First-principles data

1. H-terminated Si(111) with one H per top-layer Si atom, etch step (*Si)3SiI + I(g) → (*Si)2SiI2 + *Si• (I• breaking the Si-Si back bond), surface area of 1.15 nm² per cell: r2SCAN+rVV10 (remark: without the halogen atom's spin-orbit coupling) zero-point correction to the adsorption energy before reaction 0 eV